First-principles data

When the Ti-Co-Ni compound Ti2CoNi (space group I4/mmm, No. 139) is calculated with DFT (r2SCAN) (remark: without LO-TO splitting), the highest phonon wavenumber at q = 0 (without LO–TO splitting) is 302 cm-1.
When tungsten carbide (W4C3) (space group R-3m, No. 166) is calculated with MACE-MPA-0 (machine-learned potential) (remark: without LO-TO splitting), the highest phonon wavenumber at q = 0 (without LO–TO splitting) is 526 cm-1.
We ran r²SCAN+D3(BJ) on GePBr (space group P63mc) (remark: without LO-TO splitting) and found that its highest phonon wavenumber at q = 0 (without LO–TO splitting) is 361 cm-1.
We ran DFT-PBEsol on rubidium potassium mercury telluride (RbKHgTe) (space group F-43m, No. 216) (remark: without LO-TO splitting) and found that its highest phonon wavenumber at q = 0 (without LO–TO splitting) is 103 cm-1.
When VSn3S6Se2 (space group C2, No. 5) is calculated with SevenNet-l3i5 (machine-learned potential) (remark: without LO-TO splitting), the highest phonon wavenumber at q = 0 (without LO–TO splitting) is 289 cm-1.
When K2TlBr3 (space group Immm) is calculated with DFT-PBEsol (remark: without LO-TO splitting), the highest phonon wavenumber at q = 0 (without LO–TO splitting) is 121 cm-1.
When the Hf-Cr-Pt compound HfCrPt6 (space group P4/mmm, No. 123) is calculated with MACE-MPA-0 (machine-learned potential) (remark: without LO-TO splitting), the highest phonon wavenumber at q = 0 (without LO–TO splitting) is 200 cm-1.
We ran DFT-PBEsol on matlockite-type BaFCl (using the BaFBr cell parameters) (remark: without LO-TO splitting) and found that its highest phonon wavenumber at q = 0 (without LO–TO splitting) is 260 cm-1.
When Cd2SnSe3S (space group Cm) is calculated with PET-MAD-S 1.6 (machine-learned potential) (remark: without LO-TO splitting), the highest phonon wavenumber at q = 0 (without LO–TO splitting) is 324 cm-1.
When Pb2SeTe (space group P4/mmm, No. 123) is calculated with DFT-PBEsol (remark: without LO-TO splitting), the highest phonon wavenumber at q = 0 (without LO–TO splitting) is 89 cm-1.
We ran SevenNet-0 (machine-learned potential) on TaZrCN (space group R-3m) (remark: without LO-TO splitting) and found that its highest phonon wavenumber at q = 0 (without LO–TO splitting) is 534 cm-1.
When TlLiHgTe2 (space group I-4m2) is calculated with DFT (r2SCAN) (remark: without LO-TO splitting), the highest phonon wavenumber at q = 0 (without LO–TO splitting) is 259 cm-1.